First-principles data

| Formula | Symmetry | Functional | Scandium 3d occupation number per atom | Band center ε_3d − EF of occupied Sc states [eV] | Zinc 3d occupation number per atom | Band center ε_3d − EF of occupied Zn states [eV] | Gallium 4s occupation number per atom | Band center ε_4s − EF of occupied Ga states [eV] |
|---|---|---|---|---|---|---|---|---|
| monoclinic Sc6ZnGa3 | P2_1/m, #11 | r2SCAN | 1.9 | -1.44 | 9.9 | -7.24 | 1.3 | -6.50 |